At the r²SCAN level, hexagonal La2Zn6Ge3 [#189] shows a color coordinate L* of 82, a CIELAB red-green coordinate a* of -3, a CIELAB yellow-blue coordinate b* of 2 and a C*ab of 3.
At the r²SCAN level, tetragonal Sc5ZrRu4 [#123] shows a color coordinate L* of 73, a CIELAB red-green coordinate a* of -5, a CIELAB yellow-blue coordinate b* of 3 and a C*ab of 5.
At the r²SCAN level, cubic RuRh3 [#221] shows a color coordinate L* of 92, a CIELAB red-green coordinate a* of -1, a CIELAB yellow-blue coordinate b* of 2 and a C*ab of 2.
At the r²SCAN level, tetragonal Ta5Nb4W [#123] shows a color coordinate L* of 74, a CIELAB red-green coordinate a* of 3, a CIELAB yellow-blue coordinate b* of -2 and a C*ab of 4.
At the r²SCAN level, orthorhombic Pd5Cu2Al [#55] shows a color coordinate L* of 81, a CIELAB red-green coordinate a* of 1, a CIELAB yellow-blue coordinate b* of 4 and a C*ab of 4.
At the r²SCAN level, orthorhombic Ba2Zn3 [#64] shows a color coordinate L* of 79, a CIELAB red-green coordinate a* of 3, a CIELAB yellow-blue coordinate b* of -2 and a C*ab of 3.
According to r²SCAN, orthorhombic SrPtGa2 [#63] has a color coordinate L* of 80, a CIELAB red-green coordinate a* of 0.00, a CIELAB yellow-blue coordinate b* of 15 and a C*ab of 15.
At the r²SCAN level, monoclinic Ti2Ta2Mo3 [#12] shows a color coordinate L* of 79, a CIELAB red-green coordinate a* of 1, a CIELAB yellow-blue coordinate b* of 2 and a C*ab of 2.
According to r²SCAN, MgIn3Ga [P-1] has a color coordinate L* of 94, a CIELAB red-green coordinate a* of 0.00, a CIELAB yellow-blue coordinate b* of 0.00 and a C*ab of 0.00.
According to r²SCAN, TiCo3Ir2Al2 [P-4m2] has a color coordinate L* of 78, a CIELAB red-green coordinate a* of 1, a CIELAB yellow-blue coordinate b* of 1 and a C*ab of 2.
At the r²SCAN level, hexagonal GdNiP [#194] shows a color coordinate L* of 68, a CIELAB red-green coordinate a* of 2, a CIELAB yellow-blue coordinate b* of 3 and a C*ab of 4.
At the r²SCAN level, Hf2ZrSi [Cmcm] shows a color coordinate L* of 77, a CIELAB red-green coordinate a* of 4, a CIELAB yellow-blue coordinate b* of 3 and a C*ab of 5.
At the r²SCAN level, orthorhombic Pt6Cu5Al [#65] shows a color coordinate L* of 80, a CIELAB red-green coordinate a* of 2, a CIELAB yellow-blue coordinate b* of 2 and a C*ab of 3.
According to r²SCAN, tetragonal Zr2Pt9Cu [#123] has a color coordinate L* of 83, a CIELAB red-green coordinate a* of -3, a CIELAB yellow-blue coordinate b* of 2 and a C*ab of 3.
At the r²SCAN level, LaPdCu [P-6m2] shows a color coordinate L* of 75, a CIELAB red-green coordinate a* of -5, a CIELAB yellow-blue coordinate b* of -3 and a C*ab of 6.
At the r²SCAN level, tetragonal Mg6CuAg [#139] shows a color coordinate L* of 94, a CIELAB red-green coordinate a* of -1, a CIELAB yellow-blue coordinate b* of -1 and a C*ab of 2.
At the r²SCAN level, orthorhombic MgZrAgIn [#47] shows a color coordinate L* of 72, a CIELAB red-green coordinate a* of 0.00, a CIELAB yellow-blue coordinate b* of 7 and a C*ab of 7.
According to r²SCAN, monoclinic Zr3Zn2Ga4 [#12] has a color coordinate L* of 75, a CIELAB red-green coordinate a* of 0.00, a CIELAB yellow-blue coordinate b* of 3 and a C*ab of 3.
At the r²SCAN level, hexagonal CaPd6Al4 [#187] shows a color coordinate L* of 78, a CIELAB red-green coordinate a* of 2, a CIELAB yellow-blue coordinate b* of 4 and a C*ab of 5.
According to r²SCAN, LaCuAsO [P4/nmm] has a color coordinate L* of 59, a CIELAB red-green coordinate a* of -3, a CIELAB yellow-blue coordinate b* of -3 and a C*ab of 5.
At the r²SCAN+rVV10 level, tetragonal Ba2Rh3PdBi4 [#115] shows a color coordinate L* of 71, a CIELAB red-green coordinate a* of 4, a CIELAB yellow-blue coordinate b* of 13 and a C*ab of 14.
At the r²SCAN level, orthorhombic Sr6Ag5Sn [#65] shows a color coordinate L* of 76, a CIELAB red-green coordinate a* of 0.00, a CIELAB yellow-blue coordinate b* of 6 and a C*ab of 6.
At the r²SCAN level, orthorhombic V2Ru5P [#55] shows a color coordinate L* of 84, a CIELAB red-green coordinate a* of 1, a CIELAB yellow-blue coordinate b* of -1 and a C*ab of 1.
According to r²SCAN, orthorhombic LaAgGa [#51] has a color coordinate L* of 76, a CIELAB red-green coordinate a* of -4, a CIELAB yellow-blue coordinate b* of 2 and a C*ab of 5.